Simulation summary

DD-PBE0 on HSE06 geometries predicts that H at an interstitial site neighboring a C vacancy defect in 4H-carborundum in P6_3mc, #186 (4H polytype, charge 0, spin 1/2, on the quasi-cubic site of C, about Cs symmetry, nucleus: C with 4 Si at 1.88 to 1.90 Å, 1.9 Å from the atom with the most spin) has a ¹³C isotropic hyperfine parameter a_iso of 29.2 MHz, a ¹³C anisotropic hyperfine parameter b (A∥ = a + 2b) of 4.25 MHz and a spin-up minus spin-down electron count in the atom's Voronoi cell of 0.050 electrons.